At the transition-state theory on HSE06-D3(BJ)//r2SCAN+rVV10 level, the reaction [C11H19O2]* + HfCl4 → Cl* + [C11H19O2]HfCl3 at a full inhibitor layer of 2,2,6,6-tetramethyl-3,5-heptanedione (enol) (bound by Hthd + OH* → C11H19O2* + H2O; 1.4 per nm²) on OH-terminated amorphous SiO2 (4.1 OH nm⁻²) (cell footprint 1.45 nm², gas pressure set to 10 Pa) (remark: not checked against measurements; an unconfirmed saddle; one patch of a glass that a learned potential made; the reference layer relaxed to a lower form; the slab has a lower form; with estimated vibrations) shows a log10 of the net rate per site in s⁻¹, ignoring competing reactions (150 °C) of -16.5, a log10 of the net rate per site in s⁻¹, ignoring competing reactions (250 °C) of -13.6 and a log10 of the net rate per site in s⁻¹, ignoring competing reactions (350 °C) of -11.6.
According to transition-state theory on optB88-vdW//r2SCAN+rVV10, the reaction Ru(EtCp)2 → C14H17Ru* + H* (by C-H scission; Ru(EtCp)2 = bis(ethylcyclopentadienyl)ruthenium) at a full inhibitor layer of butylphosphonic acid (bound by BuPO3H2 → PC4H10O3* + ½ H2; 5.9 per nm²) on bare molybdenum(110) (cell footprint 1.54 nm², gas pressure set to 10 Pa) (remark: not checked against measurements; a surface atom is drawn up, over an unknown barrier; an inhibitor lifts off the surface, over an unknown barrier; from a constrained structure, not a true saddle; includes a rearrangement of the surface; its electronic state is in doubt; the final products' energy is unknown; the inhibitors move aside, over an unknown barrier; with estimated vibrations) has a log10 of the net rate per site in s⁻¹, ignoring competing reactions (150 °C) of -98.6, a log10 of the net rate per site in s⁻¹, ignoring competing reactions (250 °C) of -80.1 and a log10 of the net rate per site in s⁻¹, ignoring competing reactions (350 °C) of -67.4.
According to transition-state theory on ωB97M-V//r2SCAN+rVV10, the reaction O-H* + HfCl4 → O-HfCl3* + HCl at a full inhibitor layer of benzenethiol (bound by PhSH + OH* → C6H5S* + H2O; 4.2 per nm²) on amorphous HfO2 with 6.7 OH per nm² (1.19 nm² cell, gas at 10 Pa) (remark: not checked against measurements; from a constrained structure, not a true saddle; one patch of a glass that a learned potential made; other bonds change too; with estimated vibrations) has a log10 of the net rate per site in s⁻¹, ignoring competing reactions (150 °C) of -15.1, a log10 of the net rate per site in s⁻¹, ignoring competing reactions (250 °C) of -12.4 and a log10 of the net rate per site in s⁻¹, ignoring competing reactions (350 °C) of -10.6.
According to transition-state theory on optB88-vdW//r2SCAN+rVV10, the reaction CH3SO3* → CH3* + SO2* + O* at a full inhibitor layer of methanesulfonic acid (bound by MeSO3H → CH3SO3* + ½ H2; 6.1 per nm²) on bare tungsten(110) (surface cell area 1.48 nm²) (remark: r2SCAN+rVV10 missed its lab check on layers' densities and losses; faster ways of decomposing weren't searched; other bonds change too; the product can fall back, so it assumes a further step that takes 1 s; the products may lie far above their lowest places; with estimated vibrations) has a log10 of the net rate per site in s⁻¹, ignoring competing reactions (150 °C) of -11.5, a log10 of the net rate per site in s⁻¹, ignoring competing reactions (250 °C) of -9.3, a log10 of the net rate per site in s⁻¹, ignoring competing reactions (350 °C) of -7.8 and a log10 of the net rate per site in s⁻¹, ignoring competing reactions (450 °C) of -6.7.
According to transition-state theory on r2SCAN+rVV10, the reaction RuO4 → RuO3* + O* at a full inhibitor layer of butylamine (bound by BuNH2 → C4H10N* + ½ H2; 5.6 per nm²) on clean TiN(100) surface (cell footprint 1.78 nm², gas pressure set to 10 Pa) (remark: not checked against measurements; an unconfirmed saddle; other bonds change too; the inhibitors move aside, over an unknown barrier; with estimated vibrations) has a log10 of the net rate per site in s⁻¹, ignoring competing reactions (150 °C) of 4.3, a log10 of the net rate per site in s⁻¹, ignoring competing reactions (250 °C) of 4.3 and a log10 of the net rate per site in s⁻¹, ignoring competing reactions (350 °C) of 4.2.
According to transition-state theory on optB88-vdW//r2SCAN+rVV10, the reaction MoOF3* + H2 → MoHOF2* + HF on amorphous Si3N4 with 4.3 NH2 and 4.3 NH per nm², carrying the product of N-H* + MoOF4 → N-MoOF3* + HF (1.16 nm² cell, gas at 10 Pa) (remark: not checked against measurements; an unconfirmed saddle; its edge-sharing tetrahedra may be unusually reactive; one patch of a glass that a learned potential made; the slab has a lower form; with estimated vibrations) has a log10 of the net rate per site in s⁻¹, ignoring competing reactions (150 °C) of -14.7, a log10 of the net rate per site in s⁻¹, ignoring competing reactions (250 °C) of -11.2, a log10 of the net rate per site in s⁻¹, ignoring competing reactions (350 °C) of -8.7 and a log10 of the net rate per site in s⁻¹, ignoring competing reactions (450 °C) of -6.9.
At the transition-state theory on r2SCAN+rVV10 level, the reaction Ru(EtCp)* + H2 → RuH(EtCp)* + H* (with that H on an atom that held the fragment) on amorphous Al2O3 at a coverage of 7.2 OH/nm² after conversion of one O-H* site to O-Ru(EtCp)* by Ru(EtCp)₂ with release of EtCpH (cell footprint 1.11 nm², gas pressure set to 10 Pa) (remark: not checked against measurements; one patch of a glass that a learned potential made; the adsorbed molecule has a nearly broken bond; the product can fall back, so it assumes a further step that takes 1 s; the slab has a lower form) shows a log10 of the net rate per site in s⁻¹, ignoring competing reactions (150 °C) of -13.6, a log10 of the net rate per site in s⁻¹, ignoring competing reactions (250 °C) of -13.0, a log10 of the net rate per site in s⁻¹, ignoring competing reactions (350 °C) of -12.6 and a log10 of the net rate per site in s⁻¹, ignoring competing reactions (450 °C) of -12.4.
According to transition-state theory on r2SCAN+rVV10, the reaction HfCp(NMe2)3 → Hf(C5H5)(NMe2)2* + NMe2* (HfCp(NMe2)3 = (cyclopentadienyl)tris(dimethylamido)hafnium) at a full inhibitor layer of ethanethiol (bound by EtSH → C2H5S* + ½ H2; 6.1 per nm²), less one molecule per cell, on bare copper(111) (cell footprint 1.48 nm², gas pressure set to 10 Pa) (remark: not checked against measurements; a surface atom is drawn up, over an unknown barrier; from a constrained structure, not a true saddle; the final products' energy is unknown; with estimated vibrations) has a log10 of the net rate per site in s⁻¹, ignoring competing reactions (150 °C) of -31.0, a log10 of the net rate per site in s⁻¹, ignoring competing reactions (250 °C) of -26.1 and a log10 of the net rate per site in s⁻¹, ignoring competing reactions (350 °C) of -22.8.
At the transition-state theory on rev-vdW-DF2//r2SCAN+rVV10 level, the reaction [C4H9S]* + Ru(EtCp)2 → EtCp* + [C4H9S]Ru(EtCp) (Ru(EtCp)2 = bis(ethylcyclopentadienyl)ruthenium) at a full inhibitor layer of butanethiol (bound by BuSH + OH* → C4H9S* + H2O; 5.2 per nm²), less one molecule per cell, on OH-terminated amorphous InGaZnO4 (6.9 OH nm⁻²) (cell footprint 1.16 nm², gas pressure set to 10 Pa) (remark: not checked against measurements; a lower path may exist; from a constrained structure, not a true saddle; one patch of a glass that a learned potential made; the final products' energy is unknown; the slab has a lower form; with estimated vibrations) shows a log10 of the net rate per site in s⁻¹, ignoring competing reactions (150 °C) of -47.9, a log10 of the net rate per site in s⁻¹, ignoring competing reactions (250 °C) of -39.1 and a log10 of the net rate per site in s⁻¹, ignoring competing reactions (350 °C) of -33.1.
At the transition-state theory on optB88-vdW//r2SCAN+rVV10 level, the reaction HfI4 → HfI3* + I* at a full inhibitor layer of butylphosphonic acid (bound by BuPO3H2 → PC4H10O3* + ½ H2; 5.7 per nm²), less one molecule per cell, on bare ruthenium(0001) (cell footprint 1.57 nm², gas pressure set to 10 Pa) (remark: not checked against measurements; from a constrained structure, not a true saddle; includes a rearrangement of the surface; the inhibitors move aside, over an unknown barrier; the reference layer relaxed to a lower form; the top may be a constrained point on the way into the layer; with estimated vibrations) shows a log10 of the net rate per site in s⁻¹, ignoring competing reactions (150 °C) of -22.5, a log10 of the net rate per site in s⁻¹, ignoring competing reactions (250 °C) of -18.6 and a log10 of the net rate per site in s⁻¹, ignoring competing reactions (350 °C) of -15.9.
According to transition-state theory on optB88-vdW//r2SCAN+rVV10, the reaction HfCl4 → HfCl3* + Cl* at a full inhibitor layer of 3-hexyne (bound by hexyne → C6H9* + ½ H2; 3.0 per nm²), less one molecule per cell, on bare platinum(111) (cell footprint 1.67 nm², gas pressure set to 10 Pa) (remark: not checked against measurements; the product can fall back, so it assumes a further step that takes 1 s; with estimated vibrations) has a log10 of the net rate per site in s⁻¹, ignoring competing reactions (150 °C) of -4.0, a log10 of the net rate per site in s⁻¹, ignoring competing reactions (250 °C) of -5.0 and a log10 of the net rate per site in s⁻¹, ignoring competing reactions (350 °C) of -6.2.
At the transition-state theory on ωB97M-V//r2SCAN+rVV10 level, the reaction Mo(MeCp)(CO)2(NO) → Mo(MeCp)(CO)(NO)* + CO (Mo(MeCp)(CO)2(NO) = dicarbonyl(methylcyclopentadienyl)(nitrosyl)molybdenum) on Si(100)-(2×1), with one H on each dimer atom (1.18 nm² cell, gas at 10 Pa) (remark: r2SCAN+rVV10 missed its lab check on sticking probabilities) shows a log10 of the net rate per site in s⁻¹, ignoring competing reactions (150 °C) of -11.6, a log10 of the net rate per site in s⁻¹, ignoring competing reactions (250 °C) of -9.6, a log10 of the net rate per site in s⁻¹, ignoring competing reactions (350 °C) of -8.2 and a log10 of the net rate per site in s⁻¹, ignoring competing reactions (450 °C) of -7.2.